At the transition-state theory with Eckart tunneling on r2SCAN-D4//ωB97X-D3(BJ) level, the gas-phase reaction Si(OCH3)3(CH2CH2CH3) + Si(O)(OSiH3)3 → Si(OCH3)3(CH2CH2CH2) + Si(OH)(OSiH3)3 (second reactant: a molecular model of a non-bridging oxygen, which is an Si-O radical; surface modeled: silica) (remark: not checked against measurements; overstated, as the saddle lies below the reactants) shows a log10 rate constant (cm3 molecule-1 s-1, 100 °C, high-P limit) of -11.8, a log10 rate constant (cm3 molecule-1 s-1, 200 °C, high-P limit) of -13.0, a log10 rate constant (cm3 molecule-1 s-1, 300 °C, high-P limit) of -13.8 and a log10 rate constant (cm3 molecule-1 s-1, 400 °C, high-P limit) of -14.3.